| crystal | system | theory | shortest S–O bond length, q = +4 [Å] | magnitude of the S displacement from its lattice site for defect charge +4 [Å] | shortest S–O bond length, q = +2 [Å] | magnitude of the S displacement from its lattice site for defect charge +2 [Å] | shortest S–Ti bond length, q = 0 [Å] | magnitude of the S displacement from its lattice site for defect charge 0 [Å] |
|---|---|---|---|---|---|---|---|---|
| rhombohedral BTO | S incorporated on the O sublattice | r2SCAN | 1.59 | 1.18 | 1.71 | 0.27 | 2.26 | 0.05 |